Calculated properties

GaCl3 adsorbed on α-cristobalite SiO2(101) with 4.9 × 10¹⁴ single silanols per cm², coverage 0.61 per nm², intact; HSE06-D3//r²SCAN+rVV10 (remark: the same calculation in r2SCAN+rVV10 missed its lab check; counts from the monomer, though the vapour can be largely dimers); E_ad (negative values indicate attraction to the surface): -1.33 eV